Crystal, Symmetry, System, Method, "Defect's acceptor level, above the valence-band top [eV]", "Defect's deepest level, from the nearer band edge [eV]"
CuAu-ordered InGaSb2, P-4m2, Co_Ga center, "r2SCAN+rVV10, against HSE06's band edges", 0.03, 0.03
cubic perovskite SrSiO3, -, Tl_Si center, "r2SCAN, against HSE06's band edges", 0.72, 0.72